crystal  symmetry  system  theory  remark  result
Hf-Zr-Ni compound HfZr2Ni3  P4/mmm  -  HSEsol  -  mean atomic volume 15.7 A^3/atom
Ag3TiF7  Cm  -  DFT (PBEsol)  -  calculated lowest direct band-gap energy E_dir 1.639 eV
Pb2CdS2Se  P3m1  -  DFT (PBEsol)  -  bulk elastic modulus 64 GPa
Ca2SiGeO6  Fm-3m  -  r²SCAN+D3(BJ)  -  total (electronic + ionic) dielectric constant 23.1
Ga5NP4  R3m  -  GFN1-xTB (tight binding)  without LO-TO splitting  top zone-centre optical mode 431 cm-1
lithium rhenium bromide (Li2ReBr6)  R-3  -  r²SCAN+rVV10  not the ground state  formation energy from the elements -1.23 eV/atom
magnesium zinc selenide (MgZn3Se4)  P-4m2  -  r2SCAN meta-GGA  -  conduction-band effective mass 0.15 mₑ
Zr2Ti3MoC6  P4/mmm  -  r2SCAN meta-GGA  -  formation energy from the elements -0.80 eV/atom
Sr2Mg2SiGe  P4mm  -  HSE06 hybrid DFT  -  bulk elastic modulus 44 GPa
magnesium cobalt nickel carbide (MgCoNi2C)  P4/mmm  -  PET-OMat-S (machine-learned potential)  -  bulk elastic modulus 182 GPa
zinc cobalt nitride (Zn3CoN)  P4/mmm  -  DFT-LDA  -  D(E) averaged from about 0.4 eV below to about 0.4 eV above E_F 0.473 states/eV per atom; spin polarization near E_F -6.73 %; largest single-site spin moment (m_max) 0.392 μ_B
Cu2SnSSe2  Cmc21  -  DFT (PBEsol)  -  mean atomic volume 21.7 A^3/atom
Nb-Ru-Rh-Al compound NbRuRhAl  I-4m2  same cell size and shape as NbRuNiAl  DFT (PBEsol)  -  D(E) averaged from about 0.2 eV below to about 0.2 eV above E_F 0.357 states/eV per atom; ⟨v_F⟩ 5.709 10⁵ m/s
BiOF  P3m1  -  vdW-DF3-opt2  without LO-TO splitting  top zone-centre optical mode 363 cm-1
gallium aluminum antimonide (GaAl4Sb5)  I-4m2  -  DFT (PBEsol)  -  frequency of the lowest Γ-point optical mode (negative values denote imaginary frequencies) 46.57 cm-1
HfAs  P4/nmm  -  r2SCAN meta-GGA  doubtful  mean atomic volume 19.7 A^3/atom
brownmillerite Sr2In2O5  Ima2  +1.6% uniaxial strain along [100], other dimensions held  r2SCAN meta-GGA  -  strain energy E_s 1.983 meV per atom; uniaxial stress σ (positive in tension) 2.509 GPa
MoRb2Cl4Br2  I4/mmm  -  DFT-LDA  -  mean atomic volume 26.0 A^3/atom
aluminum indium gallium oxide (AlInGa2O6)  Cm  -  SevenNet-l3i5+D3(BJ) (machine-learned potential)  -  mean atomic volume 11.3 A^3/atom
cadmium mercury zinc selenide (CdHgZn2Se4)  P-42m  -  HSE06 hybrid DFT  -  calculated E_g 1.30 eV
hcp Al  -  -1.6% axial strain in the [0001] direction  MS2  doubtful  strain energy E_s 1.684 meV per atom
VCr7  Pm-3  -  r²SCAN+rVV10  -  formation energy from the elements 0.31 eV/atom
barium cadmium hydride (Ba2CdH6)  P-3m1  -  WC+SOC  -  conduction-band effective mass 0.35 mₑ
ilmenite-type NiMnO3  R-3  (0001) biaxial strain, ε_∥ = -3%, ε_⊥ = 0  PBEsol+DMFT  -  long-time d-shell moment in the paramagnet (maximum over sites) 2.892 μ_B; maximum instantaneous local moment of a d shell 3.086 μ_B